Calculated properties

Sc₈Se₃Si₄Te (R3̄m, #166) by r2SCAN → bulk elastic modulus 77 GPa
4H-carborundum, started as P63mc by DD-RSH-CAM → calculated VBM–CBM gap 3.33 eV; vs lab value: band gap = 3.3 eV (4H, indirect)
CdZn (Pm3̄m, #221) by vdW-DF-cx → electronic DOS in a window of about ±0.2 eV centered on the Fermi energy 0.360 states/eV per atom
CaLaPTe (R3m, #160) by PBEsol → Debye temperature (elastic) 279.5 K